| Crystal | Space group | Case | Functional | Remark | Result | measured |
|---|---|---|---|---|---|---|
| Ir growth on Ir(111) by thermal ALD with Ir(Me-amd)(CO)2–NH3–H2 cycles | - | doses: 10 Pa for 2 s then 100 Pa for 10 s then 100 Pa for 10 s, with 5 s purges, Me-amd: N,N'-dimethylacetamidinate | a mean-field microkinetic model on r2SCAN+rVV10//rev-vdW-DF2 (worse than guessing on published processes) | this model missed its lab check; the model has no sink for the precursor's carbon, so any that stays limits growth; no sign that the precursor is stable; the window has gaps | upper temperature limit of the ALD window (scanned from 50 to 400 °C) 325 °C | - |
| initially bare anatase TiO2(101), after replacing 1.7 O per nm² by S | - | 1.16 nm² cell | r2SCAN+rVV10 | - | shift of the vacuum level from the unmodified surface, relative to the potential deep in the slab 0.34 eV | - |
| H atom transfer from adsorbed SiHCl3 to the Si-terminated Mo3Si(110) surface, leaving SiCl3* | - | - | rev-vdW-DF2 | this method missed its lab check; the saddle is mainly another motion than the bond's breaking; the top lies below the separated reactants or products | forward activation barrier from the adsorbed reactant -0.01 eV; transition-state energy relative to the gas-phase reactant -0.49 eV | - |
| silicon | - | interstitial H, net spin 0 μB at charge +1 and 1 μB at charge 0 | r2SCAN | one charge is never the lowest (negative U); this method missed its lab check | (+/0) CTL above the VBM 0.62 eV; donor ionization energy (+/0) 0.16 eV | Si (Fd-3m): defect level below the conduction band 0.16 eV (for H, donor level, interstitial hydrogen) |
| amorphous SiO2 with 4.1 Si-CH3 per nm² | - | etch step (*O)2Si(CH3)2 + HF(g) + H2O(g) → (*O)2SiF(CH3) + CH4(g) + H2O(g) (HF replacing CH3, with H2O as the proton's relay), at the Si that starts bonded to O at 1.64, O at 1.65, C at 1.84 and C at 1.85 Å, whose 1.85 Å bond breaks, 1.45 nm² cell | HSE06-D3(BJ)//r2SCAN+rVV10 with a ωB97M-V cluster correction | not checked against measurements; one patch of a glass that a learned potential made; one site of one small amorphous model | energy change on co-adsorbing the two unreacted molecules (negative means bound) -0.91 eV | - |
| AsH3 on unpassivated NiSi(010) in Pnma notation (short axis = b) | - | coverage 0.89 per nm², intact | rev-vdW-DF2 | not checked against measurements; may include a relaxation of the slab itself; the thin slab distorts; the surface is metastable, as it has a lower form; at best metastable, as a reacted form is lower in r2SCAN+rVV10 | adsorption energy, negative when adsorption is favourable -0.81 eV | - |
| low-density amorphous InGaZnO4 (4.75 g/cm³) | - | O atom (bonded to 3 In at 2.04 to 2.13 Å), defect-free, quenched sample 1 | r2SCAN | such values missed their lab check; a learned potential made the glass | ¹⁷O C_Q 5.56 MHz; electric field gradient asymmetry parameter 0.84 | - |
| a-Al2O3 slab with 7.2 surface OH per nm² | - | reaction [C6H5S]* + Mo(CO)6 → [C6H5S]Mo(CO)5* + CO at a full inhibitor layer of benzenethiol (bound by PhSH + OH* → C6H5S* + H2O; 2.7 per nm²), 1.11 nm² cell, gas at 10 Pa | transition-state theory on ωB97M-V//r2SCAN+rVV10 | not checked against measurements; from a constrained structure, not a true saddle; one patch of a glass that a learned potential made; the slab has a lower form; with estimated vibrations | log10 of the net rate per site in s⁻¹ at 150 °C, for this reaction in the absence of competing ones -8.1; log10 of the net rate per site in s⁻¹ at 250 °C, for this reaction in the absence of competing ones -6.6; log10 of the net rate per site in s⁻¹ at 350 °C, for this reaction in the absence of competing ones -5.6 | - |
| HZO | Pc, monoclinic | pair made of an Y substitutional on Hf and interstitial H, polar orthorhombic phase, Hf and Zr in alternate (001) planes, charge -2, C1 symmetry, local vibrational mode: the highest of 3 | PBEsol at r2SCAN's lattice | - | wave number within the harmonic approximation 1434 cm-1 | - |
| a-InGaZnO (In:Ga:Zn = 1:3:6) | - | Zn atom (bonded to 4 O; 2.45 Å from the defect) at interstitial H (charge -1; as a hydroxyl; nearest metals Zn at 2.4 Å, Zn at 2.7 Å, In at 2.7 Å, In at 2.7 Å and In at 2.8 Å) | HSE06 on r2SCAN geometries | such values missed their lab check; a learned potential made the glass; metals trap two of the electrons, and in HSE06 such forms are almost never as stable as charge +1; includes a lasting rearrangement of the glass; the sign means little, as η is near 1 | ⁶⁷Zn quadrupolar coupling constant C_Q 20.9 MHz | - |
| elementary step Ti(NH2)I2* → Ti(NH2)I* + I* at the N/Ti-terminated (100) surface of TiN | - | - | r2SCAN+rVV10//rev-vdW-DF2 | the same calculation in rev-vdW-DF2 missed its lab check | forward activation barrier from the adsorbed reactant 0.54 eV | - |
| electron-impact ion-pair formation from gas-phase B(SiH3) giving B⁺ + SiH3⁻ | - | - | PBE0-D3(BJ)//ωB97X-D3(BJ) | not checked against measurements; a structure keeps a stray imaginary mode | thermodynamic energy threshold E_thr at 0 K 9.80 eV | - |
| a bilayer of α-In2Se3 (fourfold side up) on α-In2Se3 (fourfold side down) sliding from AbBcA BaCcB to AbBcA CbAaC stacking | - | at +4% biaxial strain, sites lettered from the bottom, anions in capitals | optB86b-vdW | the same calculation in r2SCAN+rVV10 missed its lab check; rough, as the gap is nearly or fully closed; sensitive to the choice of valence shells | domain wall (DW) width (shear type, Frenkel-Kontorova estimate) 2.62 nm | - |
| hydroxylated m-HfO2(-111) surface with terminal OH, bridging OH and H2O coverages of 2.3, 2.3 and 2.3 nm⁻² | - | O atom (in CHO2; bonded to C, and to Hf of the surface) of reacted HCOOH (split into CHO2 (on Hf) and H (on O)), coverage 0.76 per nm² | r2SCAN+rVV10 | other products may be lower | oxygen–carbon bond length 1.26 Å; length of the O-Hf bond to the substrate 2.16 Å; height above the topmost non-hydrogen atom of the adsorbate-free surface 0.2 Å | - |
| the reaction CH3CCHCCH2* → CH2CCHCCH2* + H* on Sc/Si-terminated ScSi(010) (axes c < a < b) | - | - | rev-vdW-DF2 | not checked against measurements | reaction energy for separately adsorbed reactants and products 0.08 eV | - |
| dissociation step *CH3C → *CH3 + *C on the (100) facet of CoSi terminated by both Co and Si | - | - | harmonic transition-state theory on optB88-vdW//rev-vdW-DF2 | the same calculation in rev-vdW-DF2 missed its lab check on barriers; the surface itself rearranges | log₁₀(k_−1/s⁻¹), reverse step, per site with θ = 1 for each reacting adsorbate, T = 300 °C 2.8 | - |
| amorphous In-Ga-Zn oxide (In:Ga:Zn = 1:1:2) | - | O atom (bonded to 1 In, 1 Ga and 1 Zn at 1.82 to 2.17 Å), defect-free, quenched sample 1 | r2SCAN | such values missed their lab check; a learned potential made the glass | ¹⁷O C_Q 5.43 MHz; electric field gradient asymmetry parameter 0.20 | - |
| the reaction CH2C* → CHC* + H* on Ru/Si-terminated CsCl-type RuSi(110) | - | - | rev-vdW-DF2 | - | carbon-hydrogen distance in the activated complex (bond being broken) 1.62 Å; magnitude of the imaginary frequency at the transition state in the rigid-slab approximation 742 cm-1; q_ads(TS), net Bader charge -1.10 e; change in forward activation energy on including zero-point energy -0.17 eV | - |
| Zn/Hf co-substituted wurtzite AlN with cation-site fractions of 8.33% Zn and 8.33% Hf | - | (0001) film at +3% biaxial strain, one quasi-random Al40Zn4Hf4N48 cell | r2SCAN+rVV10 | not checked against measurements | longitudinal sound velocity v_33^D 8.41 km/s | - |
| aqueous-phase ligand substitution step [MoO3(C2O4)]²⁻ + C2H2O4 ⇄ [MoO2(C2O4)2]²⁻ + H2O | - | ligand, in any protonation state: oxalate | PBE0-D3(BJ)/SMD//B3LYP-D4 with no outer waters | not checked against measurements, and ωB97M-V/SMD's mean absolute error on binding constants is 8.1 log units | logarithmic equilibrium constant log K at 25 °C 8.5 | - |
| 4H-SiC(0001) with each surface Si atom singly terminated by hydrogen | - | band of the symmetric Si-C stretch of CH3 bonded to Si (one mode per cell) at the reacting site after the step Si-H* + SiMe3(NMe2) → Si-SiMe3* + HNMe2, 1.0 nm² cell | PBEsol | not checked against measurements; the product may have lower forms; rough, from few k-points | in-plane infrared intensity I_x + I_y per cell 0.0 km/mol | - |
| dinickel silicide | Pnma, orthorhombic | interstitial O diffusion, at the highest saddle for diffusion in three dimensions, O next to 1 Si and 2 Ni | r2SCAN | rough, from a coarse k-mesh | relaxation volume ΔV_rel 11.2 Å³ | - |
| a random fcc Ag0.917In0.083 alloy | - | - | r2SCAN | - | unit-cell edge length a 4.133 Å; average Ag-Ag bond length 2.918 Å; Ag-In bond length (average) 2.942 Å; average In-In bond length 3.019 Å | - |
| CNH adsorbed on an aluminum-terminated γ-TiAl(110) slab | - | - | RPBE//rev-vdW-DF2 | the same calculation in rev-vdW-DF2 missed its lab check | formation energy relative to CH4(g), NH3(g) and H2(g) 1.95 eV | - |
| InGaZnO4 (R3m) with Sn on 25% of the In sites (3.1×10²¹ cm⁻³) | - | crystal with Ga and Zn in separate layers, periodic array of neutral dopants, at the undoped r2SCAN lattice, no spin-orbit coupling | HSE06 on r2SCAN geometries | not checked against measurements | rms electron–impurity matrix element times supercell volume at momentum transfer 1.12 Å⁻¹, 2.69 eV from the band edge 38 eV Å³ | - |
| aq. Cl2 oxidation of In(OH)2(H2O)-PH2 (In-P bond, InP cluster model) | - | 3 further explicit waters, etchant at 1 mol/L, multistep oxidation | LC-ωPBE-D3(BJ)/SMD//B3LYP-D4 | this method missed its lab check; includes the metal's uptake of water; the metal may hold too few waters | Gibbs energy change ΔG for forming the prereaction complex from the separated reactants at 25 °C 6.8 kJ mol⁻¹; Gibbs energy of the intermediate relative to the separated reactants (with the bond whole and no new group other than water on the metal after the oxidant has split, 25 °C) -246.7 kJ/mol; ΔG(isolated reactants → transition state 2) for cleavage of the In–P bond at 25 °C -238.6 kJ mol⁻¹; ΔG(separated reactants → product complex) at 25 °C -379.8 kJ mol⁻¹ | - |
| tungsten | Im-3m, cubic | lead on a tungsten site at a coherent twin boundary (CTB) on (112) | r2SCAN | not checked against measurements | segregation energy at the site closest to the fault plane (negative = bound) -0.357 eV; minimum segregation energy among sites near the fault, negative if attractive -0.571 eV | - |
| reaction MoI2(g) → MoI(g) + I(g) | - | - | PBE0-D3(BJ)//ωB97X-D3(BJ) | not checked against measurements | BDE at 0 K 2.57 eV | - |
| elementary step cyclo[CH(SiH)CHCHCHCH]_ads → cyclo[CH(Si)CHCHCHCH]_ads + H_ads at the Si-terminated NiSi2(111) surface | - | - | harmonic transition-state theory on optB88-vdW//rev-vdW-DF2 | the same calculation in rev-vdW-DF2 missed its lab check on barriers | log10 k_f(200 °C) in s⁻¹ 5.9; log10 k_f(300 °C) in s⁻¹ 7.2; log10 k_f(400 °C) in s⁻¹ 8.1; log₁₀(k_−1/s⁻¹), reverse step, per site with θ = 1 for each reacting adsorbate, T = 300 °C 8.1 | - |
| Mg_Hf in an amorphous-HfO2 stack between TiN(001) electrodes carrying 5.2×10¹⁴ additional O per cm² | - | 3.1 Å from the electrode's outer plane at interface 1, in the amorphous HfO2, at a site bonded to 1 N + 7 O, 8.6×10¹³ per cm² | r2SCAN | one site in one model; includes a wider rearrangement of the stack; not checked against measurements | formation energy at the electrode's Fermi level (against hcp Mg and hcp Hf) 3.08 eV | - |
| rutile TiO2 with 1 Mg for Ti and 1 O vacancy in 16 formula units | - | lowest arrangement found, stress-free, space group Cm, the ideal rutile cell's axes a ≤ b | LDA | not checked against measurements | unit-cell edge length a 4.558 Å; cell length b 4.558 Å; c 2.931 Å; V per formula unit 30.44 Å³; largest departure of a unit-cell angle from 90° 0.8 ° | - |
| cubic boron arsenide | F-43m, cubic | Co substitutional on B, net spin 2 μB at charge 0 and 3 μB at charge -1 | r2SCAN | such barriers missed their lab check, and real ones can be far lower | Marcus hole-capture barrier, q = -1 0.34 eV | - |